Computed values

Substitutional iridium on the aluminum site (IrAl) in alpha-Al$_{2}$O$_{3}$ (space group No. 167) (charge +2, spin 1, about C1 symmetry, nucleus: O with 3 Al at 1.91 to 2.12 Å and 1 Ir at 1.96 Å, 1.96 Å from the atom with the most spin) was studied in HSE06, where its Fermi contact hyperfine coupling a$_{iso}$ of ¹⁷O equals -4.05 MHz, its electron–nuclear dipolar coupling constant T for ¹⁷O (A∥ = A$_{iso}$ + 2T) equals -6.30 MHz, its ¹⁷O NQCC equals -4.77 MHz, its EFG asymmetry parameter η equals 0.42, its atomic spin population (Voronoi partitioning) equals 0.064 electrons and its s-orbital spin population in the atom's PAW sphere equals 0.001 electrons.